Calculated properties

Task: estimate the r²SCAN with half a core hole result for an O atom (neighbours Ga at 1.90 Å (which has 6 O), In at 2.03 Å (4 O), In at 2.09 Å (6 O)) in InGaZnO<sub>4</sub> in the amorphous phase (non-defective cell, melt-quench realization 4, spectrum broadened by 1 eV, photon energies calibrated using the experimental ZnO peak) (remark: such values missed their lab check; a learned potential made the glass).
Answer: onset of the O K-edge absorption (where the cross-section reaches 0.25 Mb) 531.37 eV, centroid of the O K-edge absorption (over 528 to 548 eV) 539.00 eV, peak energy of the O K-edge absorption (1st of 4 peaks) 533.1 eV, peak energy of the O K-edge absorption (2nd of 4 peaks) 535.4 eV, peak energy of the O K-edge absorption (3rd of 4 peaks) 540.8 eV and peak energy of the O K-edge absorption (4th of 4 peaks) 547.3 eV

Q: What does PBEsol give for the band of the Si-Cl stretch of Cl bonded to Si (mixed with the motion of the slab's own bonds; one mode per cell) at the reacting site before the step Cl* + H* → HCl(g) (at neighbouring atoms of two dimers in one row (Si-Cl and Sn-H)) on otherwise uncovered (001) face of silicon in its 2×1 reconstruction (computational cell 2.4 nm² in area) (remark: not checked against measurements; rough, from few k-points)?
A: The infrared intensity (per cell, summed over both in-plane directions) is 19 km/mol.

Q: What does r²SCAN on HSE06 geometries give for Si-site Zn (Zn<sub>Si</sub>) in α-quartz silica (charge -1, spin 1/2, about C2 symmetry, nucleus: Si with 4 O at 1.59 to 1.63 Å, 1.59 Å from the atom with the most spin, mean of 2 alike)?
A: The net spin on the atom (in its Voronoi cell) is 0.001 electrons.

Task: estimate the transition-state theory on optB88-vdW//r²SCAN+rVV10 result for the reaction [C6H6N]* + HfCl4 → Cl* + [C6H6N]HfCl3 at a full inhibitor layer of aniline (bound by aniline → C6H6N* + H*; 4.5 per nm²) on bare C54-TiSi2(001) (1.57 nm² cell, gas at 10 Pa) (remark: not checked against measurements; from a constrained structure, not a true saddle; the slab has a lower form; with estimated vibrations).
Answer: log10 of the net rate per site in s⁻¹, ignoring competing reactions (150 °C) -15.9, log10 of the net rate per site in s⁻¹, ignoring competing reactions (250 °C) -13.0 and log10 of the net rate per site in s⁻¹, ignoring competing reactions (350 °C) -11.0

Task: estimate the r2SCAN result for HfO<sub>2</sub> (Pca2₁) ((101) film, ε<sub>biax</sub> = +2%, homogeneous ferroelectric switching, oxygen-crossing path, Pbcm intermediate structure) (remark: not checked against measurements).
Answer: switching barrier 211.9 meV per formula unit and spontaneous polarization (half the charge switched along c) 72.4 μC/cm²

Task: estimate the LAK on r²SCAN geometries result for an O atom (bonded to 1 In, 1 Ga and 1 Zn; 3.74 Å from the defect) at an O vacancy (charge +2; the missing O was bonded to 1 Ga and 2 Zn; nearest metals Zn at 2.0 Å, Ga at 2.1 Å, Zn at 2.3 Å, In at 3.5 Å and Ga at 3.6 Å) in amorphous In-Ga-Zn oxide (In:Ga:Zn = 4:2:3) (remark: such values missed their lab check; a learned potential made the glass; the sign means little, as η is near 1).
Answer: quadrupole coupling C_Q of ¹⁷O 4.50 MHz

Task: estimate the PBEsol result for N at the hcp Ru Σ7 (21-30)[0001] symmetric tilt GB (1 solute atom per 0.61 nm²) (remark: the same calculation in r2SCAN missed its lab check).
Answer: segregation energy from an interstitial site in bulk Ru (negative if bound) (most stable site) -1.74 eV

Task: estimate the r2SCAN result for RuAl (CsCl prototype), Σ3 (111)[1-10] symmetric tilt GB, C interstitial (most favorable interstitial site, 1 solute per 0.62 nm² of boundary) (remark: not checked against measurements).
Answer: segregation energy from an interstitial site in bulk RuAl (negative if bound) 0.41 eV

Task: estimate the harmonic transition-state theory on r²SCAN+rVV10//rev-vdW-DF2 result for the reaction BH2Br* → BHBr* + H* on Mo(110) (remark: the same calculation in rev-vdW-DF2 missed its lab check on barriers).
Answer: log10 of the forward rate constant in s⁻¹ (200 °C) 8.7, log10 of the forward rate constant in s⁻¹ (300 °C) 9.6, log10 of the forward rate constant in s⁻¹ (400 °C) 10.2, log10 of the backward rate constant in s⁻¹ (300 °C, per site at unit coverages) 7.7 and log10 of the reaction probability per collision from the gas (300 °C) 0.0

Task: estimate the HSE06 result for Si-site Co (Co<sub>Si</sub>) in 4H-silicon carbide (P6<sub>3</sub>mc, hexagonal) (hexagonal Si site, spin moment 0 μB in charge state +1 and 1 μB in charge state 0) (remark: a lower electronic state was found; such values missed their lab check).
Answer: relaxation energy (charge +1, from the geometry of charge 0) 0.44 eV, Huang Rhys factor (charge +1, from the geometry of charge 0) 6.5, effective phonon energy (charge +1, along the +1/0 configuration coordinate) 61 meV, relaxation energy (charge 0, from the geometry of charge +1) 0.43 eV, Huang Rhys factor (charge 0, from the geometry of charge +1) 6.5 and effective phonon energy (charge 0, along the +1/0 configuration coordinate) 59 meV

Task: estimate the r²SCAN+rVV10 result for a free-standing (110) film of 7 cation layers cut from rock salt (Fm-3m) MgO (bare) (remark: not checked against measurements).
Answer: surface energy (mean of both faces) 2.71 J/m2, energy relative to the bulk rock salt (Fm-3m) phase 598.1 meV per cation and magnitude of the difference between its faces' vacuum levels 0.00 eV

Q: What does ωB97M-V/C-PCM//B3LYP-D4 give for the aqueous cleavage of the Si-O bond of Si(OH)3-OGe(OH)3 (a cluster model of SiGe's oxide) by water (helped by H3PO4) (with 3 extra explicit water molecules and 1 M etchant, via an associative route) (remark: this method missed its lab check)?
A: The Gibbs energy barrier at 25 °C (largest rise from the reactants or any minimum reached first) is 85.0 kJ/mol and the log10 of the Eyring rate per bond in s⁻¹ (25 °C, 1 mol/L of etchant) is -2.1.

Q: What does DD-RSH-CAM give for Si-site Re (Re<sub>Si</sub>) in beta-silicon nitride (P6<sub>3</sub>/m, hexagonal)?
A: The distance from the Re atom to its nearest neighbour, N (charge +2) is 1.83 Å, the displacement of the Re atom from the lattice site (charge +2) is 0.12 Å, the distance from the Re atom to its nearest neighbour, N (charge +1) is 1.84 Å, the displacement of the Re atom from the lattice site (charge +1) is 0.21 Å, the distance from the Re atom to its nearest neighbour, N (charge 0) is 1.89 Å and the displacement of the Re atom from the lattice site (charge 0) is 0.30 Å.